Simulation summary

formula & system & theory & remark & total energy relative to the wurtzite structure [meV per formula unit] \\
\hline
zinc-blende-type ZnO alloyed with Mg at a cation fraction of 16.7% & 0 GPa, Zn$_{40}$Mg$_{8}$O$_{48}$ quasirandom supercell, single configuration & PBEsol & not checked against measurements & 18.9 \\
hexagonal Al$_{0.75}$Sc$_{0.25}$N (layered, basal planes fixed flat) with site occupancies of 4.17% Be (cation) and 4.17% O (anion) & 0 GPa, Al$_{34}$Sc$_{12}$Be$_{2}$N$_{46}$O$_{2}$ quasirandom supercell, single configuration & HSE06 on r2SCAN+rVV10 geometries & not checked against measurements & 121.5 \\
zinc-blende-type Al$_{0.75}$Sc$_{0.25}$N alloyed with B at a cation fraction of 4.17% & 0 GPa, Al$_{34}$Sc$_{12}$B$_{2}$N$_{48}$ quasirandom supercell, single configuration & PBEsol & not checked against measurements & 86.6 \\
zinc-blende-type AlN alloyed with Er at a cation fraction of 33.3% & 0 GPa, Al$_{32}$Er$_{16}$N$_{48}$ quasirandom supercell, single configuration & r2SCAN+rVV10 & not checked against measurements & 97.4 \\
Na-doped Zn$_{0.67}$Mg$_{0.33}$O in the planar-constrained layered hexagonal phase (4.17% cation substitution, compensating vacancies at 2.08% of O sites) & 0 GPa, Zn$_{30}$Mg$_{16}$Na$_{2}$O$_{47}$ quasirandom supercell, single configuration & LDA & not checked against measurements & 31.1 \\
rock salt-type Al$_{0.83}$Sc$_{0.17}$N:Lu (2.08% of cations) & 0 GPa, Al$_{39}$Sc$_{8}$LuN$_{48}$ quasirandom supercell, single configuration & r2SCAN+rVV10 & this method missed its lab check & 212.6 \\
zinc-blende-type GaN alloyed with Sc at a cation fraction of 50% & 0 GPa, Ga$_{24}$Sc$_{24}$N$_{48}$ quasirandom supercell, single configuration & PBEsol & not checked against measurements & 64.7 \\
zinc-blende-type AlN alloyed with In at a cation fraction of 16.7% & 0 GPa, Al$_{40}$In$_{8}$N$_{48}$ quasirandom supercell, single configuration & r²SCAN & not checked against measurements & 16.2 \\
Be-substituted ZnO in the layered hexagonal phase, kept flat, with Be at 25% cation-site occupancy & 0 GPa, Zn$_{36}$Be$_{12}$O$_{48}$ quasirandom supercell, single configuration & r2SCAN+rVV10 & not checked against measurements & 180.9 \\
layered hexagonal (held flat) Al0.67Sc0.33N with Si on 18.8% of the cation sites and compensating vacancies on 6.25% of the cation sites & stress-free, one quasi-random Al20Sc16Si9N48 cell & HSE06 on r2SCAN+rVV10 geometries & not checked against measurements & 112.3 \\
Sc-substituted GaN in the layered hexagonal phase, kept flat, with Sc at 16.7% cation-site occupancy & 0 GPa, Ga$_{40}$Sc$_{8}$N$_{48}$ quasirandom supercell, single configuration & HSE06 on r2SCAN+rVV10 geometries & not checked against measurements & 342.0 \\
rock salt-type AlN:Zn,Ta (8.33% Zn, 4.17% Ta, relative to all cations) & 0 GPa, Al$_{42}$Zn$_{4}$Ta$_{2}$N$_{48}$ quasirandom supercell, single configuration & PBEsol & the same calculation in r2SCAN+rVV10 missed its lab check & 246.6 \\
Gd-substituted Al$_{0.83}$Sc$_{0.17}$N in the layered hexagonal phase, kept flat, with Gd at 2.08% cation-site occupancy & 0 GPa, Al$_{39}$Sc$_{8}$GdN$_{48}$ quasirandom supercell, single configuration & LDA & not checked against measurements & 107.0 \\
Sc-alloyed layered hexagonal GaN (buckling fixed at zero) with an overall Sc cation fraction of 16.7% and doped and undoped layers alternating along the c axis & no external stress, supercell composition Ga$_{40}$Sc$_{8}$N$_{48}$ & r2SCAN+rVV10 & not checked against measurements & 344.5 \\
rock salt-type AlN:Sc (4.17% of cations) & 0 GPa, Al$_{46}$Sc$_{2}$N$_{48}$ quasirandom supercell, single configuration & PBEsol & the same calculation in r2SCAN+rVV10 missed its lab check & 186.0 \\
La-substituted GaN in the layered hexagonal phase, kept flat, with La at 4.17% cation-site occupancy & 0 GPa, Ga$_{46}$La$_{2}$N$_{48}$ quasirandom supercell, single configuration & r2SCAN+rVV10 & not checked against measurements & 469.0 \\